First-principles data

When C1 N2 O4 Pr2 Si1 in P$\bar{1}$, triclinic is calculated with r²SCAN+rVV10, the static dielectric constant is 11.6.
When NaVO2F2 in P21 is calculated with r2SCAN, the static dielectric constant is 12.0.
We ran HSE06 on Lu1 Na3 O5 Ti1 in P1, triclinic and found that its static dielectric constant is 19.1.
When Ba2 O6 Sb1 Ta1 in R3, rhombohedral is calculated with r2SCAN, the static dielectric constant is 26.3.